- Br-adsorbed Cu(100) (θ = 15.8 Br/nm², initially adsorbate-free surface), reaction HBr(g) → Br(surface) + 1/2 H2(g), 1.01 nm² surface cell: r2SCAN+rVV10 (remark: this method missed its lab check; a rebuilt layer, which a real surface needn't reach) mean reaction energy (from zero up to this coverage) -0.87 eV
- monolayer MoS2, after replacing 11.5 S per nm² by F, reaction S(surface) + 1/2 F2(g) → F(surface) + 1/2 S2(g), 1.40 nm² cell: rev-vdW-DF2//r2SCAN+rVV10 (remark: not checked against measurements) mean reaction energy (from zero up to this coverage) -0.36 eV
- H-covered amorphous InGaZnO₄ (12.0 H/nm², initially bare), reaction 1/2 H2(g) → H(surface), 1.16 nm² surface cell: HSE06//r2SCAN+rVV10 (remark: not checked against measurements; a rebuilt layer, which a real surface needn't reach; one patch of a glass that a learned potential made) mean reaction energy (from zero up to this coverage) -0.40 eV, mean reaction energy (from 6.9 per nm² up to this coverage) -0.23 eV
- initially bare AlN(10-10), after replacing 2.2 N per nm² by 3 F each, reaction N(surface) + 3/2 F2(g) → 3 F(surface) + 1/2 N2(g), 0.93 nm² cell: r2SCAN+rVV10 (remark: not checked against measurements) mean reaction energy (from zero up to this coverage) -14.09 eV
- Ge(111):H, one H on each top Ge atom, after substituting I for 4.8 H per nm², reaction H(surface) + 1/2 I2(g) → I(surface) + 1/2 H2(g), 1.25 nm² surface cell: rev-vdW-DF2//r2SCAN+rVV10 (remark: r2SCAN+rVV10 missed its lab check on metals) mean reaction energy (from zero up to this coverage) -0.96 eV
- OH-bearing a-Al₂O₃ + 1.8 HCl(ads)/nm² in a rearranged geometry, reaction HCl(g) → HCl(surface, split or whole), 1.11 nm² surface cell: rev-vdW-DF2//r2SCAN+rVV10 (remark: not checked against measurements; a rebuilt layer, which a real surface needn't reach; one patch of a glass that a learned potential made) mean reaction energy (from zero up to this coverage) -1.20 eV, mean reaction energy (from 0.9 per nm² up to this coverage) -1.28 eV
- OH-terminated 4H-SiC(0001) (one OH per surface Si) with 3.1 OH/nm² replaced by F, reaction OH(surface) + HF(g) → F(surface) + H2O(g), 0.98 nm² surface cell: HSE06//r2SCAN+rVV10 (remark: r2SCAN+rVV10 missed its lab check on metals; on the hexagonally stacked one of this polytype's two terraces; the starting surface has a lower form) mean reaction energy (from zero up to this coverage) -0.27 eV, mean reaction energy (from 1.0 per nm² up to this coverage) -0.30 eV
- HF/hydroxylated m-ZrO₂(-111), θ(HF) = 1.5 nm⁻², bridging OH before adsorption 4.5 nm⁻², reaction HF(g) → HF(surface, split or whole), 1.33 nm² surface cell: RPBE//r2SCAN+rVV10 (remark: not checked against measurements; a rebuilt layer, which a real surface needn't reach) mean reaction energy (from zero up to this coverage) -1.34 eV, mean reaction energy (from 0.8 per nm² up to this coverage) -1.32 eV